DFT results

YRhGe3 (Pmn21); r2SCAN; colour CIELAB (L*): 78; colour CIELAB (a*): -1; colour CIELAB (b*): 2; colour CIELAB (C*): 2